Simulation summary

Ir₈Rh₂Fe [C2/m, no. 12] by r²SCAN → mean Bader charge on iron atoms 0.87 e, mean Bader charge on rhodium atoms 0.11 e, mean Bader charge on iridium atoms -0.14 e